Simulation summary

When the etch step (*N)2(*NH)Si(CF3) + H2O(g) → (*N)2Si(CF3)(OH) + *NH2 (H2O breaking the Si-N back bond (to *NH)) on β-Si₃N₄(0001) with a NH₂ coverage of 6.0 nm⁻² and a NH coverage of 6.0 nm⁻² (1.50 nm² surface cell) is calculated with HSE06-D3(BJ)//r²SCAN+rVV10 (remark: not checked against measurements), the pre-reaction adsorption energy, negative for a bound state is -0.46 eV and the ΔE_rxn (separated reactants → product) is 1.75 eV.

We ran r²SCAN+rVV10 on single antimony adatom on suspended monolayer TiS₂ (1T polytype) without defects (relaxed adsorbed position, 48 atoms per periodic cell of the sheet) and found that its E_vac − EF on the atom's side is 4.94 eV.